Simulation summary

According to r2SCAN+rVV10, Ce-substituted Pca2₁ Hf0.5Zr0.5O2, 6.25% of cation sites ((111) film at +3% biaxial strain, one quasi-random Hf15Zr15Ce2O64 cell) has a mean Bader charge of Ce of 2.42 e, a mean Bader charge of Hf of 2.73 e, a mean Bader charge of Zr of 2.69 e and a mean Bader charge of O of -1.35 e. At the RPBE//rev-vdW-DF2 level, CHCHC(ads) → CHC(ads) + CH(ads) on Ru(10-15) (remark: not checked against measurements) shows a reaction energy (each species adsorbed separately) of -0.27 eV. According to rev-vdW-DF2, the Ir_n cluster (n = 3) on Si(100)-(2×1) precovered with one NH2 + H pair per dimer, all NH2 on a single side of the dimer row (lowest form found, including any reaction with the surface) (remark: the same calculation in r2SCAN+rVV10 missed its lab check; may include a change of the surface itself; an atom lies within the surface; it reacts with the surface, and a lower structure may well be missing) has an energy per atom relative to the bulk metal of 0.99 eV and a binding energy per atom against free atoms (positive if bound) of 6.72 eV. At the PBEsol level, a (111) superlattice of rock-salt MgO and BeO (2 and 1 cation planes in turn, stress-free, space group P1, pseudocubic axes a ≤ b ≤ c, single domain at 0 K and fixed strain) (remark: not checked against measurements; the rock-salt cell is probably only metastable; the rock-salt cell is far from its ideal form; functionals give different space groups; r2SCAN+rVV10 misses the rise in permittivity seen in real (Be,Mg)O films) shows a lowest principal static permittivity of 8.70, a middle principal static permittivity of 9.49 and a highest principal static permittivity of 9.95. According to CCSD(T)//ωB97X-D3(BJ), gaseous NbBr2 (name: niobium dibromide) (remark: not checked against measurements; a ground state's spin is unsure) has an adiabatic electron affinity of 1.61 eV and an anion vertical detachment energy of 1.82 eV. According to rev-vdW-DF2, the reaction Cu(acac)2* → Cu(CH3C(O)CHC(CH2)O)(acac)* + H* on Al-terminated θ-CuAl2(001) precovered with 2.7 CH3CH(CH2)CH3 per nm² (1.83 nm² cell, acac: acetylacetonate) (remark: this method missed its lab check on clean surfaces' barriers; the surface itself rearranges; the search may have missed a lower arrangement of the layer; the clean surface was searched harder than the layer) has an energy of the transition state less that on the clean surface, both relative to the gas of 0.54 eV. At the HSE06 on r2SCAN geometries level, an O atom (bonded to 3 Ga; 2.44 Å from the defect) at an O vacancy holding one H (charge +1; as H on metal; the missing O was bonded to 1 In, 1 Ga and 1 Zn; nearest metals Ga at 1.7 Å, Zn at 2.0 Å, In at 2.3 Å, Ga at 2.8 Å and Ga at 3.3 Å) in amorphous InGaZnO4 of low density (5.53 g/cm³) (remark: such values missed their lab check; a learned potential made the glass; includes a lasting rearrangement of the glass) shows a quadrupole coupling C_Q of ¹⁷O of 6.04 MHz. At the CCSD(T)//ωB97X-D3(BJ) level, the gas-phase DI channel e⁻ + RuO2I2 → 2e⁻ + RuO2I⁺ + I (remark: not checked against measurements; some of this molecule's thresholds have a large triples correction; includes a large, rough spin-orbit shift; a ground state's spin is unsure) shows a thermochemical threshold energy at 0 K of 11.30 eV.